Simulation summary

Q: What does DFT (r2SCAN) give for PtAgSr2O6 (#14)?
A: The root-mean-square displacement of platinum atoms along a at 298 K is 0.071 Å, the root mean square displacement (RMSD) of Pt along the crystallographic b axis at 298 K is 0.071 Å, the √⟨u_c²⟩ of Pt at 298 K is 0.068 Å, the root-mean-square displacement of oxygen atoms along a at 298 K is 0.101 Å, the root mean square displacement (RMSD) of O along the crystallographic b axis at 298 K is 0.106 Å and the √⟨u_c²⟩ of O at 298 K is 0.102 Å.